{"formula": "LaPdScSe3", "sg": "P21/m", "case": "electrons", "xc": "r2SCAN + spin-orbit coupling", "remark": "The undoped crystal's own electrons and holes change the coefficient by 10 μV/K or more up to 10²⁰ per cm³ at 300 K, up to 10²⁰ at 600 K and up to 10²⁰ at 900 K, and the second set's often at heavier doping and lower temperature too. Those values hang on the overlap, and on giving electrons and holes the same relaxation time. r2SCAN can close a real gap. HSE06 gives these bands a gap of 0.21 eV", "thermopower S with 1e+18 carriers/cm³ at 600 K [μV/K]": -33, "thermopower S with 1e+19 carriers/cm³ at 600 K [μV/K]": -41, "thermopower S with 1e+20 carriers/cm³ at 600 K [μV/K]": -84, "thermopower S with 1e+21 carriers/cm³ at 600 K [μV/K]": -45}
{"formula": "BrCl", "sg": "#63", "case": "hole carriers", "xc": "HSE06 + spin-orbit coupling", "thermopower S with 1e+18 carriers/cm³ at 300 K [μV/K]": 647, "thermopower S with 1e+19 carriers/cm³ at 300 K [μV/K]": 449, "thermopower S with 1e+20 carriers/cm³ at 300 K [μV/K]": 259, "thermopower S with 1e+21 carriers/cm³ at 300 K [μV/K]": 128}
{"formula": "Tl₂HgSiSe₄", "sg": "#121", "case": "hole carriers", "xc": "HSE06 + spin-orbit coupling", "thermopower S with 1e+18 carriers/cm³ at 300 K [μV/K]": 493, "thermopower S with 1e+19 carriers/cm³ at 300 K [μV/K]": 296, "thermopower S with 1e+20 carriers/cm³ at 300 K [μV/K]": 114, "thermopower S with 1e+21 carriers/cm³ at 300 K [μV/K]": 24}
{"formula": "LaRhIrO6", "sg": "P-31c", "case": "at 600 K", "xc": "DFT-r2SCAN", "median heat-carrier MFP [nm]": 7.8, "κ-weighted median phonon speed [km s⁻¹]": 2.2, "median lifetime of heat-carrying phonons [ps]": 4.0}